DFT results

## vacuum-separated Hf<sub>0.5</sub>Zr<sub>0.5</sub>O<sub>2</sub> (011) slab containing 8 cation planes and constructed from the non-centrosymmetric orthorhombic structure (space group Pca2_1), polar axis: c, ordering: alternate Hf and Zr planes, adsorbate loading per face: 4 H<sub>2</sub>O per 37 Å²
one-shot HSE06 on r²SCAN+rVV10 orbitals and geometries results
remark: not checked against measurements; the bare film is only metastable; some molecules are loosely bound and turn easily; sensitive to the arrangement of H
shift in bulk-based ionization potential from the bare-slab value (averaged over both surfaces): -0.39 eV

## reaction NiCp2* → Ni(Cp)* + (Cp)* on Ni/Si-terminated NiSi(111) precovered with 3.9 I per nm², supercell area of 1.54 nm²
harmonic transition-state theory on r²SCAN+rVV10//rev-vdW-DF2 results
remark: the same calculation in rev-vdW-DF2 missed its lab check on clean surfaces' barriers; the layer rearranges into a higher form than its reference, and a lower one may exist; any barrier to entering the layer is left out; DFT didn't follow the whole path; may be too fast, as any rise to the separated fragments isn't counted
decadic logarithm of the reactive sticking coefficient at 300 °C in the absence of blocking by the layer: -7.2

## cubic In<sub>2</sub>O<sub>3</sub>, gallium replacing indium adjacent to nitrogen replacing oxygen, charge +3, spin 1, on the In site with 6 O at a mean 2.19 Å, about C1 symmetry, nucleus: O with 1 N at 1.25 Å and 2 In at 2.44 to 2.48 Å, 1.25 Å from the atom with the most spin
r²SCAN on HSE06 geometries results
remark: the ground state is unsure; in a test radical the isotropic part was over 25% off the all-electron value
¹⁷O isotropic hyperfine coupling constant: -41.7 MHz
anisotropic part b of the ¹⁷O hyperfine interaction (A∥ = a<sub>iso</sub> + 2b): 27.7 MHz

## bare Ru(0001) surface, ordered monolayer of the alcohol C10H5F17O (R-OH → RO* + ½ H2, R = 1H,1H,2H,2H-perfluorodecyl)
rev-vdW-DF2 results
remark: not checked against measurements; a small difference, which magnifies errors
differential reaction energy per molecule from 2.27 to 2.65 molecules/nm² (negative = favorable): -2.5 eV
differential reaction energy per molecule from 2.65 to 3.17 molecules/nm² (negative = favorable): -1.0 eV

## O vacancy with added H and F near the interface of SiO2 on Si0.75Ge0.25(001) strained to Si, d<sub>int</sub> = 0.3 Å (in Si<sub>0.75</sub>Ge<sub>0.25</sub>, from interface #1)
r²SCAN results
remark: one site in one model; this method missed its lab check
bond length Si-H (q = 0): 1.474 Å
harmonic Si–H stretching wavenumber in charge state 0: 2257 cm⁻¹
anharmonic Si–H stretching frequency, charge state 0: 2190 cm⁻¹
harmonic Si-D stretching-mode wavenumber in the 0 charge state: 1624 cm⁻¹
ν<sub>anh</sub>(Si-D), charge 0: 1589 cm⁻¹

## β-Si3N4(0001) with 6.0 NH2 and 6.0 NH per nm², O atom (in C6H14O3V; bonded to C and V; accepting an H bond from N; one of 2 alike) of the adsorbed product of the step N-H* + VO(OiPr)3 → N-VO(OiPr)2* + iPrOH, coverage 0.67 per nm²
PBEsol ΔSCF on r²SCAN+rVV10 geometries results
remark: its lab check passed, but had no case like this; the product may have lower forms
O 1s binding energy (referenced to the vacuum level of the adsorbate-free surface, calibrated to one measured line): 535.64 eV

## tetragonal Al<sub>3</sub>Nb [I4/mmm, no. 139], (110) surface plane, D0₂₂, 16.3 Å slab, 1×1 cell, relaxed, cut at 1.35 Å plane spacing, Nb+Al surface (counter-surface Al), top-layer Al site
r²SCAN results
remark: r2SCAN probably overstates the clean faces' magnetism
vertical shift from the bulk lattice site (positive towards the vacuum): 0.05 Å
lateral atomic relaxation from the bulk-truncated position: 0.00 Å
net Bader charge: 0.18 e
shortest aluminum-niobium distance: 2.715 Å

## zinc blende AlP [F-43m, no. 216], iron replacing aluminum, charge q = 0, 2S = 5
PBEsol results
diagonal element of the isotropic on-site force-constant matrix of Fe: 9.9 eV/Å²